Simulation summary

r²SCAN-D4//ωB97X-D3(BJ) gives the gas-phase ion-pair formation e⁻ + HfCp(OH) → Hf(OH)⁺ + Cp⁻ + e⁻ (remark: not checked against measurements) a thermochemical threshold energy at 0 K of 9.03 eV. CCSD(T)//ωB97X-D3(BJ) predicts that the O⁻ + WF4⁺ ion-pair channel of gas-phase WOF4 under electron impact (remark: not checked against measurements) has a thermochemical threshold energy at 0 K of 14.83 eV. B2GP-PLYP-D3(BJ)//ωB97X-D3(BJ) predicts that the gas-phase dissociative electron attachment e⁻ + Ga(NMe3) → Ga⁻ + NMe3 (remark: not checked against measurements; an atom's spin-orbit lowering may be too small) has a thermochemical threshold energy at 0 K of 0.39 eV. PBE0-D3(BJ)//ωB97X-D3(BJ) gives the gas-phase ion-pair formation e⁻ + SnF3Br → SnF3⁺ + Br⁻ + e⁻ (remark: not checked against measurements) a thermochemical threshold energy at 0 K of 9.91 eV. PBE0-D3(BJ)//ωB97X-D3(BJ) gives the gas-phase dissociative electron attachment e⁻ + P(NMe2)3 → P(NMe2)2⁻ + NMe2 (remark: not checked against measurements) a thermochemical threshold energy at 0 K of 2.27 eV. PBE0-D3(BJ)//ωB97X-D3(BJ) gives the F⁻ + C2F3⁺ ion-pair channel of gas-phase C2F4 under electron impact (parent molecule: tetrafluoroethylene) (remark: not checked against measurements; a ground state's spin is unsure) a thermochemical threshold energy at 0 K of 11.96 eV. CCSD(T)//ωB97X-D3(BJ) predicts that the gas-phase dissociative ionization e⁻ + CF2=CFCH=CH2 → CH2CHCCF2⁺ + F + 2 e⁻ (parent molecule: 1,1,2-trifluoro-1,3-butadiene) has a thermochemical threshold energy at 0 K of 13.47 eV. r²SCAN-D4//ωB97X-D3(BJ) gives the gas-phase dissociative ionization e⁻ + Ir(MeCp)(chd) → Ir(chd) + MeCp⁺ + 2 e⁻ (chd: 1,3-cyclohexadiene) (remark: not checked against measurements; a ground state's spin is unsure) a thermochemical threshold energy at 0 K of 13.03 eV. PBE0-D3(BJ)//ωB97X-D3(BJ) gives the gas-phase dissociative electron attachment e⁻ + GaF2Br → GaF2 + Br⁻ (remark: not checked against measurements) a thermochemical threshold energy at 0 K of 0.26 eV. ωB97M-V//ωB97X-D3(BJ) gives the gas-phase dissociative ionization e⁻ + MnH(CO) → MnH + CO⁺ + 2 e⁻ (remark: not checked against measurements; unsure, as CCSD(T) disagrees; a ground state's spin is unsure) a thermochemical threshold energy at 0 K of 14.92 eV. B2GP-PLYP-D3(BJ)//ωB97X-D3(BJ) gives the gas-phase dissociative ionization e⁻ + pyrimidine → C4H3N2 (SMILES [c]1cncnc1) + H⁺ + 2 e⁻ (remark: this method's mean absolute error is over its lab check's limit) a thermochemical threshold energy at 0 K of 18.43 eV. B2GP-PLYP-D3(BJ)//ωB97X-D3(BJ) gives the gas-phase dissociative ionization e⁻ + IrO2(OH) → IrO(OH)⁺ + O + 2 e⁻ (remark: not checked against measurements) a thermochemical threshold energy at 0 K of 14.43 eV.